{"compound": "Mg2B24C (0 0 1) surface", "space_group": "P-4n2", "system": "terminated by half a plane of B, with Mg beneath, from the bulk band edges", "method": "DFT-HSE06", "valence band maximum below the vacuum level [eV]": 5.5}
{"compound": "ZnBeSe2 (1 1 0) surface", "space_group": "Pna21", "system": "ZnSe-terminated, with ZnSe beneath, from the bulk band edges", "method": "DFT-r2SCAN", "valence band maximum below the vacuum level [eV]": 5.9}
{"compound": "Ag3Ga2AlSe6 (1 0 5) surface", "space_group": "I-4", "system": "GaSe-terminated, with Se, GaSe, Ag, Se, Ag and GaSe beneath, from the bulk band edges", "method": "DFT-HSE06", "valence band maximum below the vacuum level [eV]": 6.1}
{"compound": "SnGeO3 (1 1 0) surface", "space_group": "P21/c", "system": "Sn-terminated, with 2 O beneath, from the bulk band edges", "method": "r2SCAN+rVV10", "valence band maximum below the vacuum level [eV]": 5.0}
{"compound": "NiInGaF6 (11-22) surface", "space_group": "P312", "system": "F-terminated, with NiInGaF4 beneath, from the bulk band edges", "method": "DFT-HSE06", "valence band maximum below the vacuum level [eV]": 6.9}
{"compound": "wilhelmkleinite (ZnFe2(AsO4)2(OH)2)", "system": "(0 1 1) facet, O-terminated, with half a plane of Zn and OH beneath, from the bulk band edges", "method": "r2SCAN+U", "valence band maximum below the vacuum level [eV]": 8.0}
{"compound": "K2FeP2O7", "space_group": "P-421m", "system": "(001) surface, ending in 2 K over 2 O, from the bulk band edges", "method": "DFT-HSE06", "valence band maximum below the vacuum level [eV]": 2.9}
{"compound": "Ba3Se4I2 (1 1 0) surface", "space_group": "C2/c", "system": "Ba-terminated, with Se and I beneath, from the bulk band edges", "method": "r2SCAN+rVV10", "valence band maximum below the vacuum level [eV]": 4.2}